Simulation summary

YAl3C3 in R3m was studied in r2SCAN, where its formation energy equals -0.41 eV/atom.

Within r2SCAN+rVV10, averaged at 300 K, TlThSbO6 in P312 is found to have an average effective mass of holes of 3.01 m_e.